Ru(0001) (clean surface), reaction Ru(tmm)(CO)3 → Ru(tmm)(CO)2* + CO* (Ru(tmm)(CO)3 = tricarbonyl(trimethylenemethane)ruthenium) at a full inhibitor layer of phenol (bound by phenol → C6H5O* + ½ H2; 2.5 per nm²), A = 1.57 nm² per cell / r2SCAN+rVV10 (remark: not checked against measurements; the inhibitors move aside, over an unknown barrier; the top may be a constrained point on the way into the layer) / E_TS − E(separated reactants): 0.83 eV / change in transition-state energy on inhibition, inhibited minus uninhibited, most favourable site on each surface: 4.76 eV
W(110) (clean surface), reaction MoOCl4 → MoOCl3* + Cl* at a full inhibitor layer of butanethiol (bound by BuSH → C4H9S* + ½ H2; 6.1 per nm²), A = 1.48 nm² per cell / optB88-vdW//r2SCAN+rVV10 (remark: not checked against measurements; the inhibitors move aside, over an unknown barrier; the top may be a constrained point on the way into the layer) / E_TS − E(separated reactants): 0.99 eV
amorphous HfO2 with 6.7 OH per nm², reaction O-H* + HfCp(OMe)3 → O-Hf(OMe)3* + CpH (HfCp(OMe)3 = (cyclopentadienyl)trimethoxohafnium) at a full inhibitor layer of aniline (bound by aniline + OH* → C6H6N* + H2O; 4.2 per nm²), 1.19 nm² cell / HSE06-D3(BJ)//r2SCAN+rVV10 (remark: not checked against measurements; from a constrained structure, not a true saddle; one patch of a glass that a learned potential made) / E_TS − E(separated reactants): 3.15 eV / activation barrier relative to the adsorbed state: 3.88 eV / change in transition-state energy on inhibition, inhibited minus uninhibited, most favourable site on each surface: 4.75 eV